Simulation summary

monoclinic K$_{2}$WO$_{2}$F$_{4}$ in #12 | HSE06 | theoretical lowest direct bandgap: 4.20 eV | theoretical band-gap energy (incl. SOC): 4.18 eV | theoretical direct gap E$_{g}$,dir with spin-orbit coupling included: 4.19 eV
triclinic FeZrF$_{6}$ in #2 | r²SCAN+U | CBM effective mass: 9.60 m₀
orthorhombic Na$_{2}$TlBr$_{5}$ in #63 | r²SCAN+rVV10 | volume per atom: 33 Å³/atom
triclinic C$_{18}$H$_{28}$N$_{2}$Si$_{2}$ in #2 | HSE06 | theoretical lowest direct bandgap: 3.86 eV | theoretical band-gap energy (incl. SOC): 3.85 eV
orthorhombic ammonia borane | r²SCAN+rVV10 | CBM effective mass: 0.89 m₀
triclinic C$_{10}$H$_{21}$Cl$_{2}$N$_{3}$OPt in #2 | r²SCAN+rVV10 | shortest N–H bond length: 1.03 angstrom | shortest H–C bond length: 1.09 angstrom | shortest C–O bond length: 1.24 angstrom | shortest N–C bond length: 1.33 angstrom | shortest N–Pt bond length: 2.03 angstrom | shortest Pt–Cl bond length: 2.32 angstrom
monoclinic AuAlSe$_{2}$ in #11 | r²SCAN+rVV10 | number of 5d electrons per gold atom in filled states: 9.5 | normalized first moment of the occupied Au 5d projected density of states about E$_{F}$: -4.67 eV | number of 3p electrons per aluminum atom in filled states: 1.7 | number of 4p electrons per selenium atom in filled states: 4.5 | normalized first moment of the occupied Se 4p projected density of states about E$_{F}$: -4.18 eV
orthorhombic Sr$_{2}$ReO$_{3}$N in #63 | r2SCAN | partial DOS of Sr 4d states at E$_{F}$ per eV and Sr atom: 0.048 | partial DOS of Re 5d states at E$_{F}$ per eV and Re atom: 1.36 | partial DOS of O 2p states at E$_{F}$ per eV and O atom: 0.15 | partial DOS of N 2p states at E$_{F}$ per eV and N atom: 0.070
orthorhombic Ca$_{2}$VN$_{3}$ in #36 | r2SCAN | mean atoms-in-molecules (AIM) charge on Ca: 1.48 e | mean atoms-in-molecules (AIM) charge on V: 1.95 e | mean atoms-in-molecules (AIM) charge on N: -1.64 e
orthorhombic Li$_{2}$GeBr$_{4}$ in #43 | r²SCAN+rVV10 | mean atoms-in-molecules (AIM) charge on Li: 0.91 e | mean atoms-in-molecules (AIM) charge on Ge: 1.00 e | mean atoms-in-molecules (AIM) charge on Br: -0.71 e
tetragonal Ba$_{4}$PbO$_{5}$ in #79 | r2SCAN | CBM effective mass: 0.72 m₀
BaCuAs in P-6m2 | HSE06 | theoretical lowest direct bandgap: 1.30 eV | theoretical band-gap energy (incl. SOC): 0.57 eV
tetragonal magnesium silver antimonide in #120, 121Sb Mössbauer spectrum | r2SCAN | isomer shift at Sb nuclei (InSb standard): 0.66 mm/s | Sb quadrupole coupling constant: -2.99 mm/s | electric field gradient V$_{zz}$ at Sb: 6.81 ×10²¹ V/m² | antimony electric field gradient (EFG) asymmetry parameter: 0.20
BaAu3In in Cmcm | r2SCAN | formation energy from the elements: -0.6 eV/atom
orthorhombic BaSrCuGeSi$_{2}$ in #69 | r2SCAN | solar-weighted absorptance of an optically thick sample: 58 % | VLT (10 nm film): 30 % | width of the energy range where the principal components of Re ε differ in sign: 0.00 eV | average interband ε₂ between 800 and 2500 nm: 13
triclinic C$_{15}$H$_{17}$ClN$_{2}$ in #2 | r²SCAN+rVV10 | electron density-of-states effective mass: 11 m₀ | conduction band effective density of states N$_{c}$ at 300 K: 9.4e+20 cm⁻³ | gap to the next-higher conduction band: 0.02 eV | hole effective mass m$_{p}$*: 9.5 m₀ | DOS effective mass m*$_{DOS}$ (holes): 7.9 m₀ | N$_{v}$ at 300 K: 5.6e+20 cm⁻³